Crystal  Functional  Reciprocal screening length [Å⁻¹]
γ-silver sulfide iodide  a fit to the RPA's screening (on r²SCAN's bands)  1.31